Computed values

Q: What does r2SCAN give for Na on Ga's site in wurtzite GaN (space group P63mc) (net spin 1 μB at charge -1 and 0 μB at charge -2)?
A: The mass-weighted displacement ΔQ between the charge states (-1/-2) is 1.17 amu^½ Å and the largest displacement of an atom between the charge states (-1/-2) is 0.07 Å.

Q: What does HISS give for interstitial platinum (Pt$_\text{i}$) in 4H-CSi (total magnetic moment 0 μB for q = 0 and 1 μB for q = -1)?
A: The mass-weighted displacement ΔQ between the charge states (0/-1) is 3.00 amu^½ Å and the largest displacement of an atom between the charge states (0/-1) is 0.34 Å.

Q: What does DD-r2SCAN give for Ga on Si's site next to interstitial C in diamond cubic Si (space group Fd-3m) (net spin 0 μB at charge +1 and 1 μB at charge 0, in a metastable form at charge 0) (remark: it has rearranged away from the named sites)?
A: The mass-weighted displacement ΔQ between the charge states (+1/0) is 8.76 amu^½ Å and the largest displacement of an atom between the charge states (+1/0) is 1.00 Å.

Task: estimate the DD-r2SCAN result for a substitutional iron impurity at the silicon site (FeSi) in low quartz (O$_2$Si) (total magnetic moment 3 μB for q = +1 and 4 μB for q = 0).
Answer: mass-weighted displacement ΔQ between the charge states (+1/0) 5.05 amu^½ Å and largest displacement of an atom between the charge states (+1/0) 0.37 Å